DFT results

- a free-standing (011) film of 5 cation layers cut from antipolar orthorhombic (Pbca) Hf0.5Zr0.5O2, indexed on a 10.0 × 5.2 × 5.1 Å cell, Hf and Zr in alternate planes, bare: one-shot HSE06 on r²SCAN+rVV10 orbitals and geometries (remark: not checked against measurements) bulk energy difference ΔE, parent phase minus monoclinic (P21/c) phase 54.8 meV per cation
- substrate-free HfO<sub>2</sub> film 3 cation layers thick, cut parallel to the (111) plane of the cubic Fm-3m crystal, bare surfaces, constrained to its original symmetry: r²SCAN+rVV10 (remark: not checked against measurements) bulk energy difference ΔE, parent phase minus monoclinic (P21/c) phase 203.1 meV per cation
- substrate-free ZrO<sub>2</sub> film 7 cation layers thick, cut parallel to the (101) plane of the non-polar Pbcn crystal, indexing cell: 5.0 × 5.6 × 5.2 Å, adsorbates: none: r²SCAN on r²SCAN+rVV10 geometries (remark: not checked against measurements) bulk energy difference ΔE, parent phase minus monoclinic (P21/c) phase 125.9 meV per cation